{"compound": "cubic CoTi", "space_group": "No. 221", "system": "C at a vacancy trap on the Co sublattice, C with 2 Co and 4 Ti neighbors", "method": "r²SCAN", "remark": "run without spin, though r2SCAN and PBEsol would make the crystal ferromagnetic", "shortest carbon-cobalt distance [Å]": 1.88, "shortest carbon-titanium distance [Å]": 2.05, "distance from C to the nearest occupied ideal Co lattice site [Å]": 1.47, "d(C–nearest vacant Co site) [Å]": 3.3}